| crystal | space group | method | hole mass (harmonic mean over directions) [m_e] |
|---|---|---|---|
| Mg2Hg2SSeTe2 | Cmm2, orthorhombic | DFT-r2SCAN | 0.241 |
| KNa2MgH5 | Immm | AM05 | 1.009 |